Within PBEsol, TiZrHf6C2N6 in Pm (remark: doubtful: it includes the strain energy of another functional's geometry) is found to have a Hf3ZrCN3–Hf3TiCN3 mixing energy (R3m endmembers as reference) of 6.167 meV per atom.